First-principles data

With r2SCAN, we obtain for cubic antiperovskite Ca₃PbO a formation energy relative to the convex hull of 0.0 meV per atom, an atomization energy per atom of 4.15 eV atom⁻¹, a volumetric mass density of 5.04 g/cm³ and a SOC-corrected formation energy of -1.772 eV atom⁻¹.

Calculations on La₃Ga₈ intermetallic in Immm, orthorhombic with r2SCAN yield a Re(ε) at 633 nm of 0.64 and an ε″(633 nm) of 25.